DFT results

1. Rh<sub>5</sub>ZrSc<sub>2</sub>Si<sub>2</sub> (P4/mbm): r2SCAN imaginary dielectric function ε<sub>2</sub> (interband only) at 0.5 eV 42, imaginary dielectric function ε<sub>2</sub> (interband only) at 0.75 eV 37, imaginary dielectric function ε<sub>2</sub> (interband only) at 1 eV 28, imaginary dielectric function ε<sub>2</sub> (interband only) at 1.25 eV 23, imaginary dielectric function ε<sub>2</sub> (interband only) at 1.5 eV 17, imaginary dielectric function ε<sub>2</sub> (interband only) at 2 eV 15
2. β-AlNi: r2SCAN imaginary dielectric function ε<sub>2</sub> (interband only) at 3 eV 11, imaginary dielectric function ε<sub>2</sub> (interband only) at 5 eV 8.7
3. Rh<sub>2</sub>MgP (Pnma): r2SCAN imaginary dielectric function ε<sub>2</sub> (interband only) at 0.5 eV 18, imaginary dielectric function ε<sub>2</sub> (interband only) at 0.75 eV 29, imaginary dielectric function ε<sub>2</sub> (interband only) at 1 eV 37, imaginary dielectric function ε<sub>2</sub> (interband only) at 1.25 eV 30, imaginary dielectric function ε<sub>2</sub> (interband only) at 1.5 eV 21, imaginary dielectric function ε<sub>2</sub> (interband only) at 2 eV 15
4. Mn<sub>3</sub>Nb<sub>2</sub>Si (P6<sub>3</sub>/mmc): r2SCAN imaginary dielectric function ε<sub>2</sub> (interband only) at 3 eV 18, imaginary dielectric function ε<sub>2</sub> (interband only) at 5 eV 11
5. Bi<sub>4</sub>Ni<sub>5</sub>Mg<sub>4</sub> (R3m): r2SCAN imaginary dielectric function ε<sub>2</sub> (interband only) at 0.5 eV 56, imaginary dielectric function ε<sub>2</sub> (interband only) at 0.75 eV 34, imaginary dielectric function ε<sub>2</sub> (interband only) at 1 eV 18, imaginary dielectric function ε<sub>2</sub> (interband only) at 1.25 eV 11, imaginary dielectric function ε<sub>2</sub> (interband only) at 1.5 eV 9.9, imaginary dielectric function ε<sub>2</sub> (interband only) at 2 eV 9.6
6. Sc6Sb2AsSe3 (C2/m): r2SCAN imaginary dielectric function ε<sub>2</sub> (interband only) at 3 eV 9.4, imaginary dielectric function ε<sub>2</sub> (interband only) at 5 eV 8.3
7. ZnCuTi (P4/nmm): r2SCAN imaginary dielectric function ε<sub>2</sub> (interband only) at 0.5 eV 37, imaginary dielectric function ε<sub>2</sub> (interband only) at 0.75 eV 55, imaginary dielectric function ε<sub>2</sub> (interband only) at 1 eV 31, imaginary dielectric function ε<sub>2</sub> (interband only) at 1.25 eV 27, imaginary dielectric function ε<sub>2</sub> (interband only) at 1.5 eV 34, imaginary dielectric function ε<sub>2</sub> (interband only) at 2 eV 31
8. SnSc<sub>2</sub>YN (P4/mmm): r2SCAN imaginary dielectric function ε<sub>2</sub> (interband only) at 3 eV 13, imaginary dielectric function ε<sub>2</sub> (interband only) at 5 eV 9.5
9. AgMgSc<sub>2</sub> (P4/mmm): r2SCAN imaginary dielectric function ε<sub>2</sub> (interband only) at 3 eV 7.1, imaginary dielectric function ε<sub>2</sub> (interband only) at 5 eV 6.2
10. IrPd<sub>2</sub>Se<sub>2</sub> (Ibam): r2SCAN imaginary dielectric function ε<sub>2</sub> (interband only) at 0.5 eV 31, imaginary dielectric function ε<sub>2</sub> (interband only) at 0.75 eV 35, imaginary dielectric function ε<sub>2</sub> (interband only) at 1 eV 25, imaginary dielectric function ε<sub>2</sub> (interband only) at 1.25 eV 26, imaginary dielectric function ε<sub>2</sub> (interband only) at 1.5 eV 23, imaginary dielectric function ε<sub>2</sub> (interband only) at 2 eV 19
11. Zn<sub>8</sub>CuPd<sub>4</sub> (Pmm2): r2SCAN imaginary dielectric function ε<sub>2</sub> (interband only) at 0.5 eV 104, imaginary dielectric function ε<sub>2</sub> (interband only) at 0.75 eV 64, imaginary dielectric function ε<sub>2</sub> (interband only) at 1 eV 29, imaginary dielectric function ε<sub>2</sub> (interband only) at 1.25 eV 20, imaginary dielectric function ε<sub>2</sub> (interband only) at 1.5 eV 21, imaginary dielectric function ε<sub>2</sub> (interband only) at 2 eV 11
12. AgSc<sub>3</sub>N (P4/mbm): r2SCAN imaginary dielectric function ε<sub>2</sub> (interband only) at 0.5 eV 29, imaginary dielectric function ε<sub>2</sub> (interband only) at 0.75 eV 27, imaginary dielectric function ε<sub>2</sub> (interband only) at 1 eV 20, imaginary dielectric function ε<sub>2</sub> (interband only) at 1.25 eV 17, imaginary dielectric function ε<sub>2</sub> (interband only) at 1.5 eV 11, imaginary dielectric function ε<sub>2</sub> (interband only) at 2 eV 13
13. Pt<sub>3</sub>SrO<sub>4</sub> (Pm-3n): r2SCAN imaginary dielectric function ε<sub>2</sub> (interband only) at 3 eV 7.7, imaginary dielectric function ε<sub>2</sub> (interband only) at 5 eV 3.8
14. AlMo<sub>5</sub> (C2/m): r2SCAN imaginary dielectric function ε<sub>2</sub> (interband only) at 0.5 eV 81, imaginary dielectric function ε<sub>2</sub> (interband only) at 0.75 eV 60, imaginary dielectric function ε<sub>2</sub> (interband only) at 1 eV 58, imaginary dielectric function ε<sub>2</sub> (interband only) at 1.25 eV 51, imaginary dielectric function ε<sub>2</sub> (interband only) at 1.5 eV 41, imaginary dielectric function ε<sub>2</sub> (interband only) at 2 eV 35
15. Ga<sub>2</sub>PdLu (Cmcm): r2SCAN imaginary dielectric function ε<sub>2</sub> (interband only) at 3 eV 11, imaginary dielectric function ε<sub>2</sub> (interband only) at 5 eV 9.7
16. In<sub>5</sub>CdLa<sub>2</sub> (I4/mmm): r2SCAN imaginary dielectric function ε<sub>2</sub> (interband only) at 0.5 eV 31, imaginary dielectric function ε<sub>2</sub> (interband only) at 0.75 eV 34, imaginary dielectric function ε<sub>2</sub> (interband only) at 1 eV 60, imaginary dielectric function ε<sub>2</sub> (interband only) at 1.25 eV 59, imaginary dielectric function ε<sub>2</sub> (interband only) at 1.5 eV 38, imaginary dielectric function ε<sub>2</sub> (interband only) at 2 eV 19